Compound	Symmetry	Case	Functional	Remark	Result
Y2Sc3In3N8	C2/m, monoclinic	-	DFT-r2SCAN	-	calculated largest eigenvalue gap in the neighborhood of the Fermi level 1.800 eV; calculated highest occupied to lowest unoccupied eigenvalue gap 1.800 eV
Na2GeHfSe4	P2/m	-	HSE12	-	calculated largest eigenvalue gap in the neighborhood of the Fermi level 1.059 eV; calculated highest occupied to lowest unoccupied eigenvalue gap 1.059 eV
Be3ZnS2Se2	Cmm2, orthorhombic	Zn_i^0 defect, 32-site supercell	evGW0@r2SCAN	-	calculated largest eigenvalue gap in the neighborhood of the Fermi level 2.273 eV; calculated highest occupied to lowest unoccupied eigenvalue gap 2.273 eV
SrYCuSe3	P21/m	P substituting for Se (next to 1 Cu), 1 in 12	DFT-HSE06	-	calculated largest eigenvalue gap in the neighborhood of the Fermi level 1.373 eV; calculated highest occupied to lowest unoccupied eigenvalue gap 0.000 eV
Cd4S3Se	R3m, rhombohedral	In_Cd defect (site 1 of 8), 1 in every 24 substituted	r2SCAN+rVV10	doubtful: the cell, or its vacuum, may be too small for this result	calculated largest eigenvalue gap in the neighborhood of the Fermi level 0.784 eV
scheelite-type HfGeO4	-	Ti_Hf defect, 1 in every 4 substituted	DFT-HSE06	-	calculated largest eigenvalue gap in the neighborhood of the Fermi level 4.314 eV; calculated highest occupied to lowest unoccupied eigenvalue gap 4.314 eV
ZnInNO	Pmc21	neutral In vacancy, 32-atom cell	DFT-HSE06	-	calculated largest eigenvalue gap in the neighborhood of the Fermi level 0.971 eV; calculated highest occupied to lowest unoccupied eigenvalue gap 0.000 eV; net spin magnetic moment per cell 3 Bohr magnetons; maximum atom-resolved spin moment 0.659 Bohr magnetons
Hf2WIrO8	Cmmm, orthorhombic	W_Hf^0 defect, 24-site supercell	DFT-HSE06	-	calculated largest eigenvalue gap in the neighborhood of the Fermi level 0.767 eV; calculated highest occupied to lowest unoccupied eigenvalue gap 0.767 eV; net spin magnetic moment per cell 2 Bohr magnetons; maximum atom-resolved spin moment 1.013 Bohr magnetons
Sr3HfGe2O9	P-3m1, trigonal	S_O defect (next to 1 Ge and 1 Hf), 1 in every 27 substituted	r2SCANh	-	calculated largest eigenvalue gap in the neighborhood of the Fermi level 3.580 eV; calculated highest occupied to lowest unoccupied eigenvalue gap 3.580 eV
In2Ga2As3Sb	Pmm2, orthorhombic	Sb_Ga^0 defect (next to 2 As and 2 Sb), 32-site supercell	CAM-B3LYP	-	calculated largest eigenvalue gap in the neighborhood of the Fermi level 2.873 eV; calculated highest occupied to lowest unoccupied eigenvalue gap 2.873 eV; net spin magnetic moment per cell 0.000 Bohr magnetons; maximum atom-resolved spin moment 0.000 Bohr magnetons
Cd2Zn3SSe4	C2, monoclinic	Mg_Zn defect (next to 1 S and 3 Se), 1 in every 9 substituted	DFT-PBEsol	-	calculated largest eigenvalue gap in the neighborhood of the Fermi level 1.053 eV; calculated highest occupied to lowest unoccupied eigenvalue gap 1.053 eV
Cs5HF4	I4/m, tetragonal	-	DD-RSH-CAM	-	calculated largest eigenvalue gap in the neighborhood of the Fermi level 6.628 eV; calculated highest occupied to lowest unoccupied eigenvalue gap 6.628 eV
Li3ScB2O6	P21/c	Al substituting for B, 1 in 8	DFT-r2SCAN	doubtful: the cell isn't fully relaxed	calculated largest eigenvalue gap in the neighborhood of the Fermi level 5.359 eV; calculated highest occupied to lowest unoccupied eigenvalue gap 5.359 eV
BaTiNiP2	I-4m2	Pd substituting for Ni, 1 in 5	HSEsol	-	calculated largest eigenvalue gap in the neighborhood of the Fermi level 0.313 eV; calculated highest occupied to lowest unoccupied eigenvalue gap 0.313 eV
Li2SrSe2	P-3m1, trigonal	-	DFT-r2SCAN	-	calculated largest eigenvalue gap in the neighborhood of the Fermi level 3.387 eV; calculated highest occupied to lowest unoccupied eigenvalue gap 3.387 eV
CuGaW2O8	C2/c, monoclinic	P_O defect (next to 1 Cu and 2 W), 1 in every 32 substituted	HISS	-	calculated largest eigenvalue gap in the neighborhood of the Fermi level 1.687 eV; calculated highest occupied to lowest unoccupied eigenvalue gap 1.687 eV; net spin magnetic moment per cell 1 Bohr magnetons; maximum atom-resolved spin moment 0.430 Bohr magnetons